Calculated properties

| Crystal | Space group | Case | Method | Result |
|---|---|---|---|---|
| CdZn4Se2Te3 | Cm | (010) surface, 6.3 Å film | GGA-PBEsol | surface energy σ 0.36 J/m2 |
| Mg₅Cu | - | slab model of the (101̄0) surface, ~9 Å slab cut parallel to the {11-20} planes of the hexagonal parent structure | HSE06 | calculated Eg 0.00 eV |